DFT results

Task: estimate the r2SCAN+rVV10 result for the band of the rock of SiH3 bonded to Si (2 modes per cell) at the reacting site after the step Si2H6(g) → Si2H5* + H* (at the two atoms of one dimer (bare Si and bare Ge)) on otherwise H-covered Si(001)-2×1 (2.4 nm² cell) (remark: the product may have lower forms).
Answer: intensity-weighted band centre (harmonic) 506 cm^-1 and harmonic frequency with H replaced by D 381 cm^-1

Task: estimate the GGA-PBEsol result for the band of the N-H stretch of NH bonded to Hf and Si (one mode per cell) at the reacting site after the step N-H* + HfCl4 → N-HfCl3* + HCl on α-cristobalite SiO2(101) surface with 4.9 NH2/nm² (in-plane cell area of 1.6 nm²) (remark: such values missed their lab check in r2SCAN+rVV10; one of several forms of this termination; the product may have lower forms).
Answer: band position (harmonic approximation) 3325 cm^-1

Q: What does rev-vdW-DF2 give for the band of the Si-N stretch of NH2 bonded to Si (mixed with the motion of the slab's own bonds; one mode per cell) at the reacting site after the step N-H* + HfCp(NMe2)3 → N-Hf(C5H5)(NMe2)2* + HNMe2 on β-phase Si3N4 (0001) surface with areal densities of 6.0 NH2/nm² and 6.0 NH/nm² (in-plane cell area of 1.5 nm²) (remark: such values missed their lab check in r2SCAN+rVV10; the product may have lower forms)?
A: The band position (harmonic approximation) is 829 cm^-1.

Task: estimate the rev-vdW-DF2 result for the band of the Si-H stretch of SiH3 bonded to C (the higher in wavenumber of 2 such; one mode per cell) at the reacting site after the step SiH4(g) → SiH3* + H* (at two bonded surface atoms (bare Si and bare C)) on otherwise H-covered 4H-SiC(11-20) (1.1 nm² cell) (remark: the product may have lower forms).
Answer: band position (harmonic approximation) 2202 cm^-1

Task: estimate the rev-vdW-DF2 result for the band of the Hf-O stretch of OH bonded to Hf (one mode per cell) at the reacting site before the step O-H* + Hf(OMe)4 → O-Hf(OMe)3* + MeOH on hydroxylated monoclinic HfO2(-111), with 2.3 terminal OH and 2.3 bridging OH per nm² (1.3 nm² cell) (remark: such values missed their lab check in r2SCAN+rVV10; less sure, as it couples to atoms that were held).
Answer: band position (harmonic approximation) 517 cm^-1

Q: What does rev-vdW-DF2 give for the band of the rock of CH2 bonded to C and S (mixed with the rock of CH3 bonded to C; one mode per cell) at the reacting site after the step EtSH → SEt* + H* (EtSH dissociates at a bond to H) on bare ruthenium (0001) substrate (in-plane cell area of 1.0 nm²) (remark: such values missed their lab check in r2SCAN+rVV10; the product may have lower forms)?
A: The band position (harmonic approximation) is 739 cm^-1.

Q: What does GGA-PBEsol give for the band of the Al-F stretch of F bonded to Al (mixed with the motion of the slab's own bonds; 7 modes per cell) on fluorinated α-Al2O3(0001), with 5.1 terminal F and 5.1 bridging F per nm² (1.4 nm² cell) (remark: such values missed their lab check in r2SCAN+rVV10)?
A: The intensity-weighted band centre (harmonic) is 920 cm^-1.

Q: What does RPBE at r2SCAN's lattice give for a nearest-neighbor V_{N}–H_{i} pair in AlN (charge +2, C3v symmetry, local vibrational mode: the only one, 2-fold degenerate) (remark: the H fills the vacancy)?
A: The harmonic wavenumber ν̃ is 933 cm^-1.

Q: What does ωB97X-D3(BJ) give for gaseous GaCl(OH) (name: chloro(hydroxo)gallium)?
A: The harmonic wavenumber of normal mode 1 of 6 in order of increasing frequency is 155 cm^-1, the harmonic wavenumber of normal mode 2 of 6 in order of increasing frequency is 332 cm^-1, the harmonic wavenumber of normal mode 3 of 6 in order of increasing frequency is 406 cm^-1, the harmonic wavenumber of normal mode 4 of 6 in order of increasing frequency is 669 cm^-1, the harmonic wavenumber of normal mode 5 of 6 in order of increasing frequency is 801 cm^-1 and the harmonic wavenumber of normal mode 6 of 6 in order of increasing frequency is 3894 cm^-1.